Within DFT (r2SCAN), orthorhombic SrAg2AlSi [Imm2, no. 44] is found to have a states at the Fermi level of 0.39 per eV per atom.
Within DFT (r2SCAN), trigonal ScZrCu2Sn2 [P3m1, no. 156] is found to have a states at the Fermi level of 0.43 per eV per atom.
Within DFT (r2SCAN), orthorhombic CaLa2Zn8 [Immm, no. 71] is found to have a states at the Fermi level of 0.59 per eV per atom.
Within DFT (r2SCAN), trigonal La3Ni2Rh2As4 [P-3m1, no. 164] is found to have a states at the Fermi level of 0.46 per eV per atom.
Within DFT (r2SCAN), tetragonal Ag5Zn2Sn [I4/mmm, no. 139] is found to have a states at the Fermi level of 0.26 per eV per atom.
Within DFT (r2SCAN), trigonal LaSc2O2N [P-3m1, no. 164] is found to have a states at the Fermi level of 0.18 per eV per atom.
monoclinic Y4AuSeS2 [P2/m, no. 10] was studied in DFT (r2SCAN), where its states at the Fermi level equals 0.56 per eV per atom.
orthorhombic VW6Cr [Cmmm, no. 65] was studied in DFT (r2SCAN), where its states at the Fermi level equals 0.43 per eV per atom.